First-principles data

Formula, Symmetry, Case, Functional, Remark, Mean distance from Zn to its 14 nearest neighbours [Å], Mean distance from Cd to its 14 nearest neighbours [Å]
Y6Ru4ZnCd, P4/mmm, 1 + 1 superlattice, r2SCAN, "doubtful: differences from other cells or methods may come from unequal k-meshes, smearings or other settings", 3.244, 3.406